First-principles data

| crystal | method | remark | point-defect segregation energy from bulk CuAl<sub>2</sub> (negative if exothermic) [eV] |
|---|---|---|---|
| diffusion of the pair of substitutional Si and a vacancy on Cu sites along the (211) twin boundary in θ-CuAl2 | PBEsol | not checked against measurements | -0.51 |